| crystal | case | theory | restoring force F acting on the recoiling Al atom at 5.2 fs [eV/Å] | restoring force F acting on the recoiling Al atom at 10.76 fs [eV/Å] | restoring force F acting on the recoiling Al atom at 15.73 fs [eV/Å] | restoring force F acting on the recoiling Al atom at 22.37 fs [eV/Å] | restoring force F acting on the recoiling Al atom at 29.88 fs [eV/Å] | restoring force F acting on the recoiling Al atom at 36.9 fs [eV/Å] |
|---|---|---|---|---|---|---|---|---|
| initially adsorbate-free Al(110) slab with O added at an areal density of 8.9 nm⁻² | recoil ejection of Al from the surface, outward kick perpendicular to the surface on the Al atom (2 Al-Al plus 4 Al-O surface bonds, 0.49 Å below the top atom), 0.90 nm² supercell at 0 K, one trajectory after 15.51 eV recoil | r2SCAN molecular dynamics | 4.58 | 3.07 | 5.04 | 3.52 | 3.02 | 2.60 |